Crystal & Symmetry & System & Functional & Result \\
\hline
Mn4AsTe3 & P-6m2 & double counting: fixed, kelvin: 600 & PBEsol+DMFT at 600 K with a fixed double counting, paramagnetic & paramagnet's gap by DMFT 0.0 eV; paramagnet's largest lasting local moment along one axis by DMFT 4.0 μB; largest instantaneous local moment along one axis by DMFT 4.12 μB \\
K2NaInF6 & Fm-3m & - & GGA-PBE & formation energy -2.72 eV per atom \\
Ta$_{5}$Ga$_{3}$C & P6$_{3}$/mcm & - & GGA-PBE & magnetic moment 0.00 μB per atom \\
CaMn$_{2}$N$_{2}$ & P$\bar{4}$m2 & - & r²SCAN & largest atomic moment 3.37 μB; magnetisation 0.00 T \\
ordered ScAs$_{0.25}$P$_{0.75}$ & R$\bar{3}$m & - & r²SCAN & density 3.75 g/cm³; energy above competing phases 2 meV/atom; cohesive energy 5.31 eV/atom; states at Fermi level 0.11 per eV per atom \\
Zr$_{3}$Ni$_{2}$CuAl$_{3}$ & P$\bar{6}$2m & - & r²SCAN & density 6.14 g/cm³; cohesive energy 5.15 eV/atom; states at Fermi level 0.462 per eV per atom \\
Li3PrSb2 & P-3m1 & - & r2SCAN+rVV10 & formation energy -0.99 eV per atom \\
elpasolite Rb$_{2}$KCrF$_{6}$ & - & - & GGA-PBE & density 3.46 g/cm³; energy above competing phases -12 meV/atom; cohesive energy 4.17 eV/atom \\